DFT results

We ran PET-OMat-S (machine-learned potential) on orthorhombic HfPSe (space group Immm) and found that its minimum optical phonon frequency ω$_{min}$ at the Γ point (imaginary modes negative) is 93.45 cm-1. When monoclinic MoNb (space group C2/m) is calculated with HSEsol, the minimum optical phonon frequency ω$_{min}$ at the Γ point (imaginary modes negative) is 190.9 cm-1. When orthorhombic Cu$_{3}$Ni$_{4}$Co (space group Cmmm) is calculated with PET-OMat-S (machine-learned potential), the minimum optical phonon frequency ω$_{min}$ at the Γ point (imaginary modes negative) is 125.4 cm-1. When rhombohedral Ni$_{3}$Pt$_{2}$Co$_{2}$ (space group R3m) is calculated with EAM (force field), the minimum optical phonon frequency ω$_{min}$ at the Γ point (imaginary modes negative) is 40.48 cm-1. When trigonal CaBa$_{3}$Ge$_{2}$O$_{9}$ (space group P-3m1) is calculated with MACE-MPA-0 (machine-learned potential), the minimum optical phonon frequency ω$_{min}$ at the Γ point (imaginary modes negative) is -132.6 cm-1. We ran PET-OMAD-S (machine-learned potential) on hexagonal InK$_{2}$ (space group P6/mmm) and found that its minimum optical phonon frequency ω$_{min}$ at the Γ point (imaginary modes negative) is 41.52 cm-1. We ran r²SCAN on C6H28N6S6Si2 (space group P-1) and found that its minimum optical phonon frequency ω$_{min}$ at the Γ point (imaginary modes negative) is 42.81 cm-1, its average high-frequency dielectric constant is 3.086 and its polarization-averaged long-wavelength refractive index is 1.757. We ran EAM (force field) on monoclinic CuAg$_{9}$ (space group C2/m) and found that its minimum optical phonon frequency ω$_{min}$ at the Γ point (imaginary modes negative) is 63.70 cm-1. When tetragonal Pb$_{2}$Co$_{2}$Ir$_{2}$FeMn (space group P-4m2) is calculated with PET-OMat-S (machine-learned potential), the minimum optical phonon frequency ω$_{min}$ at the Γ point (imaginary modes negative) is 37.00 cm-1. When rhombohedral Ga$_{6}$InN$_{4}$As$_{3}$ (space group R3m) is calculated with PET-OMat-S (machine-learned potential), the minimum optical phonon frequency ω$_{min}$ at the Γ point (imaginary modes negative) is 32.99 cm-1. When hexagonal HfMo$_{4}$SiN$_{2}$ (space group P-6m2) is calculated with PBEsol, the minimum optical phonon frequency ω$_{min}$ at the Γ point (imaginary modes negative) is 38.62 cm-1. When tetragonal Al$_{5}$RuCu$_{4}$ (space group P4/mmm) is calculated with r²SCAN, the minimum optical phonon frequency ω$_{min}$ at the Γ point (imaginary modes negative) is 83.56 cm-1. When tetragonal Sn$_{3}$Pt$_{12}$Cr (space group P4/mmm) is calculated with SevenNet-l3i5 (machine-learned potential), the minimum optical phonon frequency ω$_{min}$ at the Γ point (imaginary modes negative) is 28.75 cm-1. We ran PET-OMat-S (machine-learned potential) on Pd4Cu2InGa (space group I4/mmm) and found that its minimum optical phonon frequency ω$_{min}$ at the Γ point (imaginary modes negative) is 29.01 cm-1. When monoclinic PbGe$_{2}$Cl$_{6}$ (space group C2/m) is calculated with SevenNet-l3i5 (machine-learned potential) (remark: doubtful: it relaxed to a cell whose proportions differ from the given one's by over 8%), the minimum optical phonon frequency ω$_{min}$ at the Γ point (imaginary modes negative) is -39.07 cm-1. When C10H14FeN4O12 (space group P-1) (at 8 GPa) is calculated with rVV10, the minimum optical phonon frequency ω$_{min}$ at the Γ point (imaginary modes negative) is 75.04 cm-1.